{"compound": "hydroxylated m-ZrO2(-111) at a bridging OH coverage of 4.5 nm⁻²", "system": "Cl atom (bonded to Zr of the surface; accepting 2 H bonds from O) of reacted SiMe3Cl (split into C3H9Si (on O) and Cl (on Zr)), at a coverage of 0.75/nm²", "method": "PBEsol ΔSCF on r²SCAN+rVV10 geometries", "remark": "not checked against measurements; other products may be lower", "core-level Cl 2p3/2 binding-energy shift (relative to Cl bonded to Si in gaseous SiMe3Cl) [eV]": -2.61}
{"compound": "H2O2 on the fully Si–CH3 terminated Si(111) surface", "system": "coverage 0.87 per nm², reacted: split into OH2 (unbound) and O (on Si), 1 O-O and 1 O-H bonds opened and 1 O-H bond formed", "method": "rev-vdW-DF2//r²SCAN+rVV10", "remark": "not checked against measurements; other products may be lower", "reactive adsorption energy from the gas (negative if exothermic) [eV]": -4.15}
{"compound": "Mo(NH)Cl3 on Mo/N-terminated β-Mo2N(001)", "method": "RPBE//rev-vdW-DF2", "remark": "the same calculation in rev-vdW-DF2 missed its lab check; the program warned about an electronic state", "formation energy (against Mo(s), HCl(g), NH3(g) and H2(g)) [eV]": -3.62}
{"compound": "α-cristobalite SiO2(101) surface with a single-silanol density of 4.9 nm⁻²", "system": "reaction O-H* + AlEt3 → O-AlEt2* + C2H6 (first ligand exchange), periodic surface cell, 1.63 nm²", "method": "transition-state theory on ωB97M-V//r²SCAN+rVV10", "remark": "r2SCAN+rVV10 missed its lab check on barriers", "log10 of the rate constant of crossing the barrier in s⁻¹ (from the adsorbed state, 100 °C)": 4.7, "log10 of the rate constant of crossing the barrier in s⁻¹ (from the adsorbed state, 200 °C)": 6.4, "log10 of the rate constant of crossing the barrier in s⁻¹ (from the adsorbed state, 300 °C)": 7.5, "log10 of the rate constant of crossing the barrier in s⁻¹ (from the adsorbed state, 400 °C)": 8.3}
{"compound": "Si3Ge (P-4m2) with As on 6.25% of the Ge sites (7.5×10²⁰ cm⁻³)", "system": "ordered alloy, periodic array of neutral dopants, at the undoped r2SCAN lattice, no spin-orbit coupling", "method": "TASK on r²SCAN geometries", "remark": "not checked against measurements", "energy of the conduction valley at 0.33 of the way from Γ to Z relative to the band edge (undoped host) [eV]": 0.254, "change on doping in the energy of the conduction valley at 0.33 of the way from Γ to Z relative to the band edge [eV]": 0.059}
{"compound": "amorphous InGaZnO4 of low density (5.53 g/cm³)", "system": "Ga atom (bonded to 4 O at 1.81 to 1.91 Å), defect-free, quenched sample 6", "method": "HSE06 on r²SCAN geometries", "remark": "such values missed their lab check; a learned potential made the glass", "quadrupole coupling C_Q of ⁷¹Ga [MHz]": 15.3}
{"compound": "(0001)-oriented α-Al2O3 with a hydroxylated surface, 15.3 bridge-bonded OH per nm²", "system": "reaction O-H* + SiH3(NiPr2) → O-SiH3* + HNiPr2 (first ligand exchange), periodic surface cell, 1.37 nm²", "method": "transition-state theory on HSE06-D3(BJ)//r²SCAN+rVV10", "remark": "r2SCAN+rVV10 missed its lab check on barriers", "log10 of the rate constant of crossing the barrier in s⁻¹ (from the adsorbed state, 100 °C)": 0.3, "log10 of the rate constant of crossing the barrier in s⁻¹ (from the adsorbed state, 200 °C)": 2.7, "log10 of the rate constant of crossing the barrier in s⁻¹ (from the adsorbed state, 300 °C)": 4.4, "log10 of the rate constant of crossing the barrier in s⁻¹ (from the adsorbed state, 400 °C)": 5.5}
{"compound": "(0001) facet of LaF3", "system": "reaction La(acac)3* → La vacancy + La(acac)3(g) at a top La atom (originally bonded to 9 F), 1.33 nm^2 surface supercell", "method": "RPBE//r²SCAN+rVV10", "remark": "not checked against measurements; a state may be metastable", "desorption energy of the etch product [eV]": -0.85}
{"compound": "BI2* → BI* + I* on Cu(111)", "method": "rev-vdW-DF2", "remark": "not checked against measurements", "reaction energy (each species adsorbed separately) [eV]": -0.61}
{"compound": "the gas-phase dissociative ionization e⁻ + InMe2(nPr) → InMe2⁺ + nPr + 2 e⁻", "method": "ωB97M-V//ωB97X-D3(BJ)", "remark": "not checked against measurements", "thermochemical threshold energy at 0 K [eV]": 8.37}
{"compound": "β-silicon nitride", "system": "Si–vacancy complex (Si_N–V_N), at N sites with 3 Si neighbors (average 1.73 Å) and 3 Si neighbors (average 1.74 Å), spin moment 0 μB in the 0 charge state and 1 μB in the -1 charge state, with the -1 charge state in a metastable structure", "method": "r²SCAN + one-dimensional multiphonon theory with HSE06 coupling", "remark": "one charge is never the lowest (negative U); depends on where the coupling is taken; such values missed their lab check badly, and real capture can be far faster", "direct multiphonon capture cross-section at 300 K (electron capture at charge 0) [cm²]": 1.2e-20}
{"compound": "fcc Al(111)–fcc Al(111) contact with a bcc Ta(110) interlayer 4 monolayers thick", "system": "stacking sequence from the bottom, 6:5:6 surface-cell match, coherency strain at most 3.1%, relative azimuthal rotation of close-packed rows between neighbours 19° then 19°, twin relationship between the leads", "method": "PBEsol + Landauer transport", "remark": "the same calculation in r2SCAN missed its lab check on sharp joins of pure metals; an idealized interface", "specific resistance [fΩ m²]": 1.60, "mean electron reflection probability [%]": 70.6, "Landauer conductance per area [×10¹⁵ S/m²]": 0.4418}
{"compound": "clean gold (111) surface", "system": "ordered monolayer of the thiol C6HF5S (R-SH → RS* + ½ H2, R = pentafluorophenyl), 2.75 molecules/nm², 1 per cell", "method": "rev-vdW-DF2", "remark": "this kind of calculation missed its lab check; without the metal adatoms that real thiolates bind; without the herringbone reconstruction", "monolayer thickness (from the uncoated surface's top atom to the molecules', not counting H) [Å]": 5.9}
{"compound": "an isolated pair of neutral N and Ge atoms", "system": "lowest electronic state found, relative to the separate atoms", "method": "scalar-relativistic CCSD(T)", "remark": "not checked against measurements", "interaction energy (0.9 Å apart) [eV]": 54.76, "interaction energy (1 Å apart) [eV]": 31.42, "interaction energy (1.1 Å apart) [eV]": 16.56, "interaction energy (1.2 Å apart) [eV]": 7.364, "interaction energy (1.3 Å apart) [eV]": 1.883, "interaction energy (1.4 Å apart) [eV]": -1.207}
{"compound": "gaseous HNSi", "system": "name: iminosilylene", "method": "ωB97M-V//ωB97X-D3(BJ)", "vertical ionization energy [eV]": 10.35, "adiabatic ionization energy [eV]": 10.04}
{"compound": "Ta(NH2)Cl2(ads) on nitrogen-terminated ε-TaN(10-11)", "method": "rev-vdW-DF2", "shortest bond from adsorbate Ta to surface N [Å]": 2.01, "shortest bond from adsorbate Ta to surface Ta [Å]": 2.89, "shortest bond from adsorbate Cl to surface Ta [Å]": 2.64, "shortest bond from adsorbate N to surface Ta [Å]": 2.15, "longest Ta-Cl bond length within the adsorbate [Å]": 2.53, "Ta-N bond length within the adsorbate [Å]": 2.18}
{"compound": "bare, unpassivated (110) RuAl", "system": "I atom (in I3Ti; bonded to Ti, and to Al and 2 Ru of the surface) of reacted TiI4 (split into I3Ti (on Al and Ru) and I (on Al and Ru)), at a coverage of 1.00/nm²", "method": "r²SCAN ΔSCF on r²SCAN+rVV10 geometries", "remark": "its lab check passed, but had no case like this; other products may be lower", "core-level I 3d5/2 binding energy (from the Fermi level, calibrated to one measured line) [eV]": 619.84}
{"compound": "amorphous In-Ga-O with In:Ga = 3:1", "system": "In atom (bonded to 5 O; 3.00 Å from the defect) at interstitial H (charge -1; as H on metal; nearest metals In at 1.8 Å, In at 2.0 Å, Ga at 2.8 Å, In at 3.0 Å and Ga at 3.7 Å)", "method": "LAK on r²SCAN geometries", "remark": "such values missed their lab check, which had only other elements; a learned potential made the glass; usually not the lowest form at this charge", "quadrupole coupling C_Q of ¹¹⁵In [MHz]": 302}
{"compound": "gas-phase dissociation nPrCOOH → nPr + HOCO", "system": "parent molecule: butyric acid", "method": "CCSD(T)//ωB97X-D3(BJ)", "remark": "not checked against measurements", "bond dissociation energy at 0 K [eV]": 4.03}
{"compound": "aluminum (Al)", "space_group": "#225", "system": "Al vacancy (V_Al) diffusion, path: a nearest-neighbour hop", "method": "RPBE", "remark": "the same calculation in PBEsol missed its lab check", "migration volume (positive if pressure raises the barrier) [Å³]": 3.5, "slope of the migration barrier with tensile biaxial strain in the (111) plane (minimum over orientations) [meV/%]": -20, "slope of the migration barrier with tensile biaxial strain in the (111) plane (maximum over orientations) [meV/%]": -15, "slope of the migration barrier with tensile strain under uniaxial stress along [100] (minimum over orientations) [meV/%]": -40, "slope of the migration barrier with tensile strain under uniaxial stress along [100] (maximum over orientations) [meV/%]": 13}
{"compound": "amorphous HfO2 on amorphous In3GaZn2O8", "system": "added Sn atom (bonded to 6 O at 1.99 to 2.13 Å; 3.1 Å into the amorphous In3GaZn2O8 from the interface) at Sn on In's site with added H (charge +2; 4.4 Å into the amorphous In3GaZn2O8 from the interface) in a stack", "method": "r²SCAN ΔSCF on HSE06 geometries", "remark": "atoms' shifts narrowly missed their lab check; one small model of the interface", "core-level Sn 3d5/2 binding energy (from the valence band maximum of amorphous In3GaZn2O8, calibrated to one measured line) [eV]": 485.65}
{"compound": "an adlayer of Me-amd on Ru(10-15)", "system": "1.35 nm² cell, Me-amd: N,N'-dimethylacetamidinate", "method": "RPBE//rev-vdW-DF2", "remark": "not checked against measurements; a forced packing, past saturation", "mean formation energy per adsorbate (4.4 per nm², against CH4(g), NH3(g) and H2(g)) [eV]": 6.24, "mean formation energy per adsorbate (5.2 per nm², against CH4(g), NH3(g) and H2(g)) [eV]": 7.14}
{"compound": "antipolar Pbca phase of HfO2 with Sc substituted on 12.5% of the cation sites and 3.12% of the O sites vacant for charge compensation", "system": "no applied stress, one SQS realization with cell contents Hf28Sc4O62", "method": "r²SCAN", "remark": "not checked against measurements", "energy relative to the polar Pca21 phase [meV per formula unit]": -9.2}
{"compound": "clean tantalum (110) surface", "system": "ordered monolayer of the phosphonic acid C4H11O3P (R-PO(OH)2 → RPO3H* + ½ H2, R = butyl), 5.21 molecules/nm², 2 per cell", "method": "r²SCAN+rVV10 on rev-vdW-DF2 geometries", "remark": "not checked against measurements", "work function of the uncoated surface [eV]": 5.00}